Simulation summary

Task: estimate the LAK on r2SCAN geometries result for an O atom (bonded to 1 In and 3 Zn at 1.94 to 2.22 Å) in amorphous In-Zn oxide (In:Zn = 1:2) (defect-free, quenched sample 7) (remark: such values missed their lab check; a learned potential made the glass).
Answer: C_Q(¹⁷O) 3.72 MHz

Q: What does LAK on r2SCAN geometries give for an O atom (of a hydroxyl; neighbours Ga at 1.96 Å (which has 6 O), In at 2.14 Å (5 O); H at 0.981 Å; 0.98 Å from the defect) at an O vacancy holding two H (charge +2; as one H on metal and a hydroxyl; the missing O was bonded to 2 In and 1 Ga; nearest metals Ga at 1.7 Å, In at 2.3 Å, In at 2.9 Å, In at 3.3 Å and Zn at 3.4 Å) in amorphous In-Ga-Zn oxide (In:Ga:Zn = 3:1:1) (remark: such values missed their lab check; a learned potential made the glass; includes a lasting rearrangement of the glass)?
A: The C_Q(¹⁷O) is 6.15 MHz and the quadrupole asymmetry parameter η is 0.81.

Q: What does HSE06 on r2SCAN geometries give for an O atom (bonded to 1 In, 1 Ga and 1 Zn; 3.55 Å from the defect) at an O vacancy holding one H (charge -1; as H on metal; the missing O was bonded to 2 In and 2 Zn; nearest metals Zn at 1.8 Å, Zn at 2.0 Å, In at 2.1 Å, In at 2.6 Å and Zn at 3.8 Å) in amorphous InGaZnO4 (remark: such values missed their lab check; a learned potential made the glass; it may ionize in a larger cell; metals trap two of the electrons, and in HSE06 such forms are almost never as stable as charge +1; the sign means little, as η is near 1)?
A: The C_Q(¹⁷O) is -4.49 MHz.

Q: What does HSE06 on r2SCAN geometries give for an O atom (bonded to 4 In; 3.88 Å from the defect) at an O vacancy (charge +2; the missing O was bonded to 3 In and 1 Ga; nearest metals Ga at 2.2 Å, In at 2.3 Å, In at 2.8 Å and Ga at 3.9 Å) in amorphous In-Ga-Zn-O (In:Ga:Zn = 10:1:1) (remark: such values missed their lab check; a learned potential made the glass; includes a lasting rearrangement of the glass)?
A: The C_Q(¹⁷O) is 3.24 MHz.

Task: estimate the LAK on r2SCAN geometries result for an O atom (bonded to 1 Ga and 2 Zn; to 1 In, 1 Ga and 2 Zn without the defect; 3.10 Å from the defect) at two interstitial H from a split H2 (charge 0; as one H on metal and a hydroxyl; the metals nearest to either H are Zn at 1.6 Å, Zn at 2.5 Å, In at 2.6 Å, In at 2.6 Å and In at 2.8 Å) in amorphous In-Ga-Zn oxide (In:Ga:Zn = 1:1:2) (remark: such values missed their lab check; a learned potential made the glass).
Answer: C_Q(¹⁷O) 2.51 MHz

Q: What does HSE06 on r2SCAN geometries give for an O atom (bonded to 2 In and 1 Ga; 3.82 Å from the defect) at interstitial H (charge +1; as a hydroxyl; nearest metals Zn at 2.4 Å, In at 2.7 Å, In at 2.7 Å, Zn at 2.9 Å and Zn at 3.0 Å) in amorphous In-Ga-Zn oxide (In:Ga:Zn = 2:1:3) (remark: such values missed their lab check; a learned potential made the glass)?
A: The C_Q(¹⁷O) is 5.11 MHz.

Q: What does HSE06 on r2SCAN geometries give for an O atom (bonded to 2 Ga and 1 Zn; to 2 Ga and 2 Zn without the defect; 3.03 Å from the defect) at an O vacancy (charge +2; the missing O was bonded to 1 Ga and 3 Zn; nearest metals Ga at 2.1 Å, Zn at 2.7 Å, Zn at 2.8 Å, Zn at 2.9 Å and Ga at 3.2 Å) in gallium zinc oxide (amorphous, 1 Ga per 1 Zn) (remark: such values missed their lab check; a learned potential made the glass; includes a lasting rearrangement of the glass)?
A: The C_Q(¹⁷O) is 6.05 MHz.

Q: What does HSE06 on r2SCAN geometries give for an O atom (bonded to 3 Ga; 2.98 Å from the defect) at interstitial H (charge +1; as a hydroxyl; nearest metals Ga at 2.5 Å, In at 2.6 Å, Ga at 2.6 Å, Ga at 2.7 Å and In at 2.8 Å) in indium gallium oxide (amorphous, 1 In per 1 Ga) (remark: such values missed their lab check; a learned potential made the glass; includes a lasting rearrangement of the glass)?
A: The C_Q(¹⁷O) is 5.61 MHz.

Q: What does HSE06 on r2SCAN geometries give for an O atom (bonded to 1 In, 1 Ga and 2 Zn; 2.96 Å from the defect) at an O vacancy holding two H (charge 0; as two H on metals; the missing O was bonded to 3 Ga; nearest metals Ga at 2.1 Å, Ga at 2.3 Å, Ga at 2.9 Å, Zn at 3.0 Å and Ga at 3.2 Å) in amorphous In-Ga-Zn-O (In:Ga:Zn = 1:4:1) (remark: such values missed their lab check; a learned potential made the glass; includes a lasting rearrangement of the glass; the sign means little, as η is near 1)?
A: The C_Q(¹⁷O) is -2.65 MHz.

Q: What does LAK on r2SCAN geometries give for an O atom (bonded to 4 In; 3.01 Å from the defect) at an O vacancy with one H 4.6 Å away (charge -1; as H on metal; the missing O was bonded to 3 In and 1 Zn; the metals nearest to the vacant site are In at 1.7 Å, In at 2.3 Å, In at 2.5 Å, In at 2.5 Å and Zn at 3.5 Å) in amorphous In-Zn oxide (In:Zn = 1:1) (remark: such values missed their lab check; a learned potential made the glass; it may ionize in a larger cell; metals trap two of the electrons, and in HSE06 such forms are almost never as stable as charge +1)?
A: The C_Q(¹⁷O) is 1.56 MHz.

Q: What does r2SCAN with semicore states give for an O atom (bonded to 1 In and 2 Zn at 1.93 to 2.10 Å) in amorphous In-Ga-Zn-O (In:Ga:Zn = 2:1:2) (defect-free, quenched sample 7) (remark: such values missed their lab check; a learned potential made the glass)?
A: The C_Q(¹⁷O) is -1.53 MHz.

Q: What does r2SCAN with semicore states give for an O atom (bonded to 3 In at 2.01 to 2.14 Å) (the higher in coupling of 2 such) in indium gallium oxide (amorphous, 3 In per 1 Ga) (defect-free, quenched sample 7) (remark: such values missed their lab check; a learned potential made the glass)?
A: The C_Q(¹⁷O) is 5.19 MHz.

Q: What does DFT (r2SCAN) give for an O atom (bonded to 3 In and 1 Ga; 3.01 Å from the defect) at an O vacancy (charge 0; the missing O was bonded to 1 In, 1 Ga and 1 Zn; nearest metals Ga at 1.7 Å, In at 1.8 Å, Zn at 1.9 Å, Ga at 3.7 Å and In at 4.0 Å) in amorphous In-Ga-Zn oxide (In:Ga:Zn = 1:2:1) (remark: such values missed their lab check; a learned potential made the glass)?
A: The C_Q(¹⁷O) is -2.87 MHz and the quadrupole asymmetry parameter η is 0.17.

Task: estimate the DFT (r2SCAN) result for an O atom (bonded to 1 In and 2 Ga; 3.59 Å from the defect) at an O vacancy holding one H (charge +1; as H on metal; the missing O was bonded to 1 In and 2 Ga; nearest metals Ga at 1.8 Å, In at 2.2 Å, Ga at 2.5 Å, Ga at 3.4 Å and Ga at 3.8 Å) in amorphous In-Ga-Zn-O (In:Ga:Zn = 2:3:1) (remark: such values missed their lab check; a learned potential made the glass).
Answer: C_Q(¹⁷O) 4.80 MHz and quadrupole asymmetry parameter η 0.64

Q: What does HSE06 on r2SCAN geometries give for an O atom (bonded to 2 In and 1 Ga; 3.81 Å from the defect) at an O vacancy holding two H (charge 0; as two H on metals; the missing O was bonded to 1 In, 1 Ga and 1 Zn; nearest metals Ga at 1.8 Å, Zn at 1.9 Å, In at 2.2 Å, Ga at 3.2 Å and Ga at 3.5 Å) in amorphous In-Ga-Zn-O (In:Ga:Zn = 3:2:1) (remark: such values missed their lab check; a learned potential made the glass)?
A: The C_Q(¹⁷O) is 4.84 MHz.

Task: estimate the DFT (r2SCAN) result for an O atom (bonded to 3 In and 1 Zn; 3.68 Å from the defect) at an O vacancy holding one H (charge -1; as H on metal; the missing O was bonded to 3 In and 1 Zn; nearest metals In at 2.0 Å, In at 2.0 Å, Zn at 2.3 Å, In at 2.5 Å and In at 3.7 Å) in amorphous In-Ga-Zn-O (In:Ga:Zn = 5:1:3) (remark: such values missed their lab check; a learned potential made the glass; it may ionize in a larger cell; metals trap two of the electrons, and in HSE06 such forms are almost never as stable as charge +1).
Answer: C_Q(¹⁷O) 1.49 MHz and quadrupole asymmetry parameter η 0.52